DFT results

crystal; symmetry; system; method; remark; result
wurtzite Al0.75Sc0.25N with Y on 16.7% of the cation sites; -; stress-free, one quasi-random Al28Sc12Y8N48 cell, single domain; PBEsol; the same calculation in r2SCAN+rVV10 missed its lab check; "piezoelectric tensor component d33 35.9 pm/V; piezoelectric tensor component d31 -13.6 pm/V; piezoelectric tensor component d15 -3.5 pm/V; effective piezoelectric coefficient d33,f of a clamped film along c 15.87 pm/V"
F on O's site in amorphous In-Zn oxide (In:Zn = 1:5); -; charge -1, as a fluoride ion, with two electrons trapped near it, with F bonded to Zn at 2.01 Å, Zn at 2.10 Å, In at 2.35 Å; r²SCAN; "a learned potential made the glass; in a larger cell the conduction band may take its electrons"; "wavenumber of the highest harmonic normal mode of the defect in a frozen host 334 cm⁻¹; Bader charge on that F atom -0.82 e"
180° DW on (11-20) in wurtzite-type BN; -; the armchair inversion boundary, at +2% biaxial strain across the polar axis; r2SCAN+rVV10; not checked against measurements; "γDW 870.3 mJ/m²; domain-wall sideways-motion barrier per unit area (entire wall advancing one step) 943.6 mJ/m²; threshold field for barrier-free displacement of the whole domain wall at 0 K 68 MV/cm; ΔP (across the wall) 414.2 μC/cm2"
a-Al2O3 slab with 7.2 surface OH per nm²; -; "H2O adsorbed on a full inhibitor layer of bis(dimethylamino)dimethylsilane (bound by SiMe2(NMe2)2 + H* → SiC4H12N* + C2H7N; 1.8 per nm²), 1.11 nm² cell"; r2SCAN+rVV10; "this method missed its lab check on layers' densities and losses; one patch of a glass that a learned potential made; the slab has a lower form"; E_ads of the molecule (negative = bound) -0.88 eV
4H-SiC; -; substitutional Ir impurity at the C site (Ir_C), 4H polytype, quasi-cubic (k) C site, charge +1, no free-carrier scattering, 1e20 defects/cm³; HSE06 (partly with r2SCAN force constants) + T-matrix and Boltzmann transport; "the same calculation in r2SCAN missed its lab check on dopants that give free carriers; the defect's scattering is probably a little low; from a small supercell, whose images affect the defect strongly"; "average phonon-defect scattering rate at 2 THz due to force-constant changes only 0.15 ns⁻¹; average phonon-defect scattering rate at 3 THz due to force-constant changes only 1.3 ns⁻¹; average phonon-defect scattering rate at 4 THz due to force-constant changes only 120 ns⁻¹; average phonon-defect scattering rate at 6 THz due to force-constant changes only 150 ns⁻¹; average phonon-defect scattering rate at 8 THz due to force-constant changes only 110 ns⁻¹; average phonon-defect scattering rate at 12 THz due to force-constant changes only 100 ns⁻¹"
adsorbate-free Ir(111); -; "Al atom (in C3H9AlN; bonded to N, and to 3 Ir of the surface) of reacted AlH3(NMe3) (split into C3H9AlN (on Ir) and 3 × H (on Ir)), coverage 0.98 per nm²"; r2SCAN ΔSCF on r2SCAN+rVV10 geometries; "its lab check passed, but had no case like this; its calibration, in a metal, may not carry over; other products may be lower"; BE(Al 2p3/2) relative to the Fermi edge with single-line experimental calibration 73.62 eV
InGaZnO4; P2/m, #10; N–vacancy defect pair (N_O–V_O), Ga and Zn ordered in rows, charge 0, spin 1/2, on the O site with 2 Ga and 2 Zn at a mean 1.99 Å and the O site with 2 Ga and 2 Zn at a mean 2.03 Å, about C1 symmetry, nucleus: N with 2 Ga at 1.86 to 1.92 Å and 2 Zn at 1.98 to 2.00 Å, part of the defect, 3.77 Å from the atom with the most spin; r2SCAN on HSE06 geometries; "this charge is never the stable one; in a test radical the isotropic part was over 25% off the all-electron value"; "¹⁴N Fermi contact hyperfine constant 20.0 MHz; nitrogen-14 anisotropic hyperfine parameter (A∥ − a)/2 3.06 MHz"
gaseous AlHMe; -; name: hydrido(methyl)aluminium; ωB97M-V without VV10//ωB97X-D3(BJ); not checked against measurements; mean electronic polarisability at zero frequency 8.41 Å^3
c-Si; -; interstitial Pt atom (Pt_i), charge +1, spin 1/2, about C2h symmetry, nucleus: Si with 4 Si at 2.32 to 2.60 Å and 1 Pt at 2.41 Å, 2.6 Å from the atom with the most spin, mean of 4 alike; DD-PBE0 on HSE06 geometries; "probably depends on the cell's size; the isotropic part lacks core polarization"; "isotropic hyperfine interaction with the ²⁹Si nucleus 1.20 MHz; A_dip(²⁹Si) (A∥ = A_iso + 2A_dip) -2.82 MHz"
[WO2(C6H5O3)(OH)(H2O)](aq); -; "distorted octahedral, singlet, ligand bound by 1 carbonyl O and 1 phenolic O; ligand, in any protonation state: maltolate"; B3LYP-D4/C-PCM with no outer waters; -; "bond length from W to the ligand's phenolic O 2.020 Å; bond length from W to the ligand's carbonyl O 2.220 Å; shortest bond length from W to oxo 1.736 Å; longest bond length from W to oxo 1.741 Å; W–OH bond length 1.919 Å; d(W–OH2) 2.408 Å"
amorphous In-Zn oxide (In:Zn = 2:1); -; "O atom (bonded to 3 In and 1 Zn; 3.23 Å from the defect) at interstitial H (charge -1; as H on metal; nearest metals In at 1.9 Å, In at 2.1 Å, In at 3.6 Å, In at 3.7 Å and In at 3.8 Å)"; r²SCAN; "not checked against measurements; a learned potential made the glass; usually not the lowest form at this charge; without the cell's charged background, about 0.2 eV higher per unit of positive charge; with the core hole its sign may differ"; "initial-state O 1s core-level shift (CLS) from the mean O binding energy in the defect-free film -0.46 eV; change in the atom's initial-state O 1s binding energy on introducing the defect 0.07 eV"
the aqueous equilibrium [Mn(H2O)6]³⁺ ⇌ [Mn(OH)(H2O)5]²⁺ + H⁺; -; -; PBE0-D3(BJ)/SMD//B3LYP-D4 with 12 explicit outer waters; "the same calculation in ωB97M-V/SMD missed its lab check; the method's mean absolute error on like measurements is 2.2 log units; a structure keeps a stray imaginary mode"; −log₁₀ Ka (T = 25 °C) -2.9
ion-pair production in the gas phase (e + CHF2I → CHF2⁺ + I⁻ + e); -; -; ωB97M-V//ωB97X-D3(BJ); not checked against measurements; Eth (thermochemical, 0 K) 7.86 eV
vacuum-separated ZrO2 (112) slab containing 8 cation planes and constructed from the tetragonal structure (space group P42/nmc); -; indexed on a 3.6 × 3.6 × 5.2 Å cell, with 3 NH3 taken up on each face per 37 Å² cell; r2SCAN on r2SCAN+rVV10 geometries; "not checked against measurements; it may have no barrier to the lower form; some molecules are loosely bound and turn easily; sensitive to the arrangement of H; only metastable"; vacuum-level difference ΔE_vac between the two sides (absolute value) 0.00 eV
monoclinic Ga2O3; -; O–O defect pair (O_i–O_i), charge -1, spin 1/2, about Ci symmetry, nucleus: O with 3 Ga at 1.84 to 1.96 Å, 2.52 Å from the atom with the most spin, mean of 2 alike; r2SCAN on HSE06 geometries; "this charge is never the stable one; in a test radical the isotropic part was over 25% off the all-electron value"; "¹⁷O hyperfine coupling (Axx + Ayy + Azz)/3 -10.2 MHz; A_dip(¹⁷O) (A∥ = A_iso + 2A_dip) -3.76 MHz"
a free-standing (001) film of 12 cation layers cut from polar orthorhombic (Pca21) HfO2; -; polar axis c, with 1 × (F⁻ added on the positive face and O replaced by F on the negative face) per 26 Å² cell; r2SCAN+rVV10; "not checked against measurements; the k-mesh can miss a band edge"; "ionisation potential at the positive polar surface 6.89 eV; IP (P⁻ surface) 7.27 eV; electron affinity E_vac − EC on the side with positive bound polarization charge 2.75 eV; χ (P⁻ surface) 3.13 eV; calculated Eg (counting any surface states) 4.15 eV"
the reactant complex of the gas-phase abstraction Ru(C2H5)Cp(CO)2 + OH → Ru(C2H4)Cp(CO)2 + H2O; -; doublet; PW6B95-D3(BJ)//ωB97X-D3(BJ); not checked against measurements; enthalpy minus the summed enthalpies of the isolated reactants, all at 298 K -12.6 kJ mol⁻¹
Al(CH3)F2 adsorbed on Mo(321); -; -; detailed balance with unit sticking on optB88-vdW//rev-vdW-DF2; the same calculation in rev-vdW-DF2 missed its lab check on binding energies; "log10 of the thermal desorption rate constant k_des in s⁻¹ at 200 °C -7.6; log10 of the thermal desorption rate constant k_des in s⁻¹ at 300 °C -3.3; log10 of the thermal desorption rate constant k_des in s⁻¹ at 400 °C -0.3"
polar Pca2₁ ZrO2 containing Sr on 3.12% of cation sites together with compensating O-site vacancies on 1.56% of O sites; -; clamped to the polar phase's (001) plane at +3% biaxial strain, in its own lowest orientation, one quasi-random Zr31SrO63 cell; LDA; not checked against measurements; ΔE relative to the polar Pca2_1 film -23.3 meV per formula unit
α-cristobalite SiO2(101) with 4.9 single silanols per nm²; -; "band of the O-H stretch of weakly hydrogen-bonded OH bonded to Si (the higher in wavenumber of 2 such; one mode per cell) at the reacting site before the step Hf-O-H* + ZrCl4 → Hf-O-ZrCl3* + HCl (earlier: HfCl4 binds at O-H and loses Cl as HCl, then H2O replaces the grafted group's Cl with OH, releasing HCl (three times)), 1.6 nm² cell"; rev-vdW-DF2; such values missed their lab check in r2SCAN+rVV10; harmonic normal-mode frequency 3607 cm⁻¹
gas-phase reaction Zr(MeCp)(OtBu)3 → Zr(MeCp)(OH)(OtBu)2 + Me2C=CH2; -; -; ωB97M-V//PBE0-D3(BJ); not checked against measurements; "ΔH^‡(298 K), single step 248.8 kJ mol⁻¹; Gibbs activation energy of the one-step reaction at 298 K and 1 bar 250 kJ mol⁻¹; Gibbs activation energy of the one-step reaction at 500 K and 1 bar 251 kJ mol⁻¹; Gibbs activation energy of the one-step reaction at 700 K and 1 bar 252 kJ mol⁻¹"
CaSi; Cmcm, #63; stoichiometric crystal; r2SCAN + transition-state theory with r2SCAN vibrations; "this method missed its lab check on diffusion in compounds; a lower path may exist; uses lower magnetic states in which it wasn't relaxed"; "Arrhenius activation energy of the a-axis mass-transport diffusion coefficient of complete formula units (not a tracer coefficient) at 300 °C 3.17 eV; log10 of the mass-transport (not tracer) diffusion coefficient of whole formula units in cm²/s at 100 °C along the a axis -42.8; log10 of the mass-transport (not tracer) diffusion coefficient of whole formula units in cm²/s at 300 °C along the a axis -27.8; log10 of the mass-transport (not tracer) diffusion coefficient of whole formula units in cm²/s at 400 °C along the a axis -23.7; pre-exponential factor of the net-transport (non-tracer) diffusion coefficient of whole formula units along the a axis 1 cm²/s; activation volume for net-transport (non-tracer) diffusion of whole formula units along the a axis 0.15 atomic volumes"
Ta; Im-3m, #229; phosphorus atoms randomly occupying tantalum lattice sites, 6.0 per 100 lattice sites; PBEsol; -; "r.m.s. atomic displacement √⟨u²⟩ relative to the lattice sites 0.19 Å; largest principal strain against the perfect crystal at equal volume (in any cell, uncertain by up to 2 points) 1.6 %"
a 3-atom Nb cluster on Ru(0001); -; lowest form found, unreacted with the surface; RPBE; the same calculation in r2SCAN+rVV10 missed its lab check; "binding energy per atom relative to isolated adatoms (positive = bound) -0.07 eV; detachment energy of one atom to an isolated adatom -0.05 eV; excess energy per atom relative to the bulk metal 0.07 eV; energy released per atom on forming the adsorbed cluster from free gas-phase atoms (positive if exothermic) 6.32 eV"
sublimation of 1/4 Rh4F20(s) to RhF5(g); -; molecular crystal, space group P21/c, 2 formula units per primitive cell; rev-vdW-DF2; "this method missed its lab check on differences between like compounds; a free molecule has an imaginary mode; a free molecule's electronic state is unsure; this functional's sublimation energies depend on the pseudopotentials"; "electronic sublimation energy (no vibrational corrections) 151.1 kJ mol⁻¹; ΔH_sub(298 K) 144.9 kJ mol⁻¹"
indium zinc oxide (amorphous, 1 In per 1 Zn); -; O atom (neighbours In at 2.08 Å (which has 5 O), In at 2.11 Å (5 O), In at 2.28 Å (6 O), In at 2.49 Å (6 O)), defect-free, quenched sample 1, 1 eV broadening, energy scale calibrated to ZnO's measured peak; r2SCAN with half a core hole; "not checked against measurements; a learned potential made the glass"; "σ_peak (O K-edge absorption, 1st of 3 peaks) 0.98 Mb; peak absorption cross section at the oxygen K edge (2nd peak out of 3) 0.86 Mb; oxygen K-edge X-ray absorption cross section at peak 3 of 3 0.94 Mb"
the aqueous cleavage of the Si-C bond of Si(NH2)3-CH2SiH3 (a cluster model of SiCN) by F⁻; -; 3 further explicit waters, etchant at 1 mol/L, associative path; ωB97M-V/SMD//B3LYP-D4; this method missed its lab check; "gas-phase electronic contribution to the activation free energy at 25 °C 21.3 kJ mol⁻¹; continuum solvation contribution to the Gibbs energy of activation at 25 °C 59.7 kJ mol⁻¹; zero-point energy contribution to the Gibbs free energy of activation at 25 °C 7.1 kJ mol⁻¹; thermal enthalpy correction to ΔG‡ (excluding ZPE) at 25 °C -2.4 kJ mol⁻¹; −TΔ‡S (25 °C) 59.2 kJ mol⁻¹"
rs-GaN with 8.33 cation% Er; -; stress-free, one quasi-random Ga44Er4N48 cell; r2SCAN+rVV10; -; "average effective coordination number of Ga 5.8; mean bond distance of Ga to its bonded neighbours 2.116 Å; average effective coordination number of Er 6.0; mean bond distance of Er to its bonded neighbours 2.282 Å; average effective coordination number of N 5.8; mean bond distance of N to its bonded neighbours 2.126 Å"
vapor-phase conversion of Pt(CH3)2 into Pt(CH3)2(NH2)2 via N2H4 oxidative addition; -; -; ωB97X-D3(BJ); spin-contaminated; "TS entropy at 298 K and 1 bar relative to separated reactants (singlet pathway, step 2 of 2) -169.2 J/(mol K); zero-point energy contribution to the transition-state enthalpy relative to the separated reactants (singlet pathway, step 2 of 2) -4.0 kJ mol⁻¹"
polar orthorhombic (Pca21) Hf0.5Zr0.5O2 with Dy on 18.8% of the cation sites and compensating vacancies on 4.69% of the O sites; -; stress-free, one quasi-random Hf13Zr13Dy6O61 cell; PBEsol; "the polar phase is strongly distorted; a more distorted form of the stress-free polar phase is lower"; "mean static k value at fixed strain 28.0; static dielectric constant for E ∥ a (long axis), clamped cell 24.1; static relative permittivity εr along the b axis at constant strain 26.8; clamped static relative permittivity along the polar axis c 33.2"
SiH2Cl* → SiH2* + Cl* on the Ni/Si-terminated NiSi(010) surface (lattice parameters b < a < c); -; -; harmonic transition-state theory on r2SCAN+rVV10//rev-vdW-DF2; the same calculation in rev-vdW-DF2 missed its lab check on barriers; "log10 k_fwd (s⁻¹) at 200 °C 12.1; log10 k_fwd (s⁻¹) at 300 °C 12.1; log10 k_fwd (s⁻¹) at 400 °C 12.1; log10 of the backward rate constant in site⁻¹ s⁻¹ at 300 °C and unit coverages 4.2"
host Zn-O bond close to the interface of an amorphous SiO2 film on amorphous InGaZnO4; -; 0.6 Å into the amorphous SiO2 from interface 1, total charge 0, reaction: among the atoms of Zn-O + NH3, a step that breaks In-O, In-O, Zn-O, Zn-O, Zn-O, Si-N and N-H and forms In-O, Zn-N, Zn-O, Zn-N and O-H; HISS; "one path at one site in one model; may include a change elsewhere in the stack; not checked against measurements"; "energy of the initial state with respect to the neutral site plus free NH3 -0.50 eV; EFS relative to neutral site + NH3(g) 1.90 eV"